- monoclinic IGZO (InGaZnO4) (P2/m, monoclinic), Zn-on-In antisite defect, Ga and Zn ordered in rows, charge +1, spin 1, on the In site with 6 O at a mean 2.19 Å, about Cs symmetry, nucleus: Ga with 5 O at 1.87 to 2.16 Å, 3.92 Å from the atom with the most spin: r2SCAN on HSE06 geometries (remark: the isotropic part lacks core polarization; in a test radical the isotropic part was over 25% off the all-electron value) gallium-69 contact hyperfine constant -9.38 MHz, anisotropic part (A∥ − a_iso)/2 of the ⁶⁹Ga hyperfine interaction -0.13 MHz